isolated slab with 2 metal-atom layers built from bulk ferroelectric Pca21 HfO2 in the (100) orientation, polar axis along c, clean surfaces / HSE06 on r²SCAN+rVV10 geometries (remark: not checked against measurements; the film left that phase as it relaxed, and what it became depends on the search; the k-mesh can miss a band edge) / ionisation energy (mean of both faces) 8.48 eV / electron affinity (mean of both faces) 2.69 eV / calculated band gap (counting any surface states) 5.79 eV
isolated slab with 4 metal-atom layers built from bulk ferroelectric Pca21 Hf0.5Zr0.5O2 in the (101) orientation, c as the polar axis, Hf layers alternating with Zr layers, 37 Å² surface cell with 1 H⁺ bound to the negative side and 1 OH⁻ to the positive side / HSE06 on r²SCAN+rVV10 geometries (remark: not checked against measurements; sensitive to the arrangement of H; the k-mesh can miss a band edge) / ionisation energy (polarization's positive face) 6.80 eV / ionisation energy (polarization's negative face) 6.96 eV / electron affinity (polarization's positive face) 1.47 eV / electron affinity (polarization's negative face) 1.63 eV / calculated band gap (counting any surface states) 5.33 eV
a free-standing (011) film of 8 cation layers cut from polar orthorhombic (Pca21) ZrO2, polar axis c, with 1 × (O replaced by N on the positive face and H⁺ added on the negative face) per 38 Å² cell / HSE06 on r²SCAN+rVV10 geometries (remark: this method missed its lab check; sensitive to the arrangement of H; the k-mesh can miss a band edge) / ionisation energy (from the bulk band edge, polarization's positive face) 7.00 eV / ionisation energy (from the bulk band edge, polarization's negative face) 6.73 eV